DFT results

## hexagonal Pd6Cu2Ge (palladium copper germanide) [P-62m], neutral vacancy on the Pd sublattice (12-fold site), 27-atom cell
r2SCAN+D3(BJ) results
average DOS within approximately ±0.4 eV of the Fermi level: 0.559 states/eV per atom

## cubic intermetallic HfPtNiIn [F-43m], (110) surface, 4.5 Å film
HISS+SOC results
average DOS within approximately ±0.2 eV of the Fermi level: 0.615 states/eV per atom

## hexagonal VNbCSn [P-6m2]
PBEsol results
elastic stiffness coefficient c33: 277.5 GPa
elastic stiffness coefficient c44: 102.0 GPa
Poisson's ratio from the Hill-averaged bulk and shear moduli: 0.279
longitudinal sound velocity vl (polycrystalline): 6.053 km/s
vt (polycrystal): 3.354 km/s
θD^el: 458.0 K

## tetragonal intermetallic NbRu2Ni [P4/mmm], Hf replacing Nb, 1 in 8
PET-OMAD-S (machine-learned potential) results
energy of substitution: -0.5 eV